Computed values

Crystal & System & Functional & Remark & C_Q(¹¹⁵In) [MHz] \\
\hline
amorphous InGaZnO4 of low density (4.75 g/cm³) & In atom (bonded to 5 O and 1 H; to 5 O without the defect; 2.04 Å from the defect) at an O vacancy holding one H (charge +1; as H on metal; the missing O was bonded to 2 In, 1 Ga and 1 Zn; nearest metals Ga at 2.0 Å, In at 2.0 Å, In at 2.5 Å, Zn at 2.8 Å and Zn at 3.5 Å) & LAK on r2SCAN geometries & such values missed their lab check, which had only other elements; a learned potential made the glass & 327 \\